Calculated properties

* amorphous HfO2 with 6.7 OH per 100 Å² of surface, reaction O-H* + Hf(NMe2)4 → O-Hf(NMe2)3* + HNMe2 (Hf(NMe2)4 = tetrakis(dimethylamido)hafnium) at a full inhibitor layer of imidazole (bound by imidazole + OH* → C3H3N2* + H2O; 3.3 per nm²), less one molecule per cell,, 1.19 nm² surface unit cell: optB88-vdW//r²SCAN+rVV10 (remark: not checked against measurements; from a constrained structure, not a true saddle; one patch of a glass that a learned potential made) ΔE_TS (vs. separated reactants) -1.35 eV, activation barrier from the adsorbed state 0.18 eV, E_TS(inhibited) − E_TS(uninhibited), each at its best site 0.66 eV
* clean TiN(100), reaction Ru(tmm)(CO)3 → Ru(tmm)(CO)2* + CO* (Ru(tmm)(CO)3 = tricarbonyl(trimethylenemethane)ruthenium) at a full inhibitor layer of dichlorodimethylsilane (bound by SiMe2Cl2 → SiC2H6Cl* + Cl*; 1.7 per nm²), 1.78 nm² surface unit cell, gas-phase pressure of 10 Pa: transition-state theory on optB88-vdW//r²SCAN+rVV10 (remark: not checked against measurements; a higher saddle may lie on the way; its electronic state is in doubt; no saddle was found; the product can fall back, so it assumes a further step that takes 1 s; the products lie above the transition state; with estimated vibrations) log10(r_net / s⁻¹) per site at 150 °C, competing reactions neglected -10.8, log10(r_net / s⁻¹) per site at 250 °C, competing reactions neglected -10.9, log10(r_net / s⁻¹) per site at 350 °C, competing reactions neglected -11.3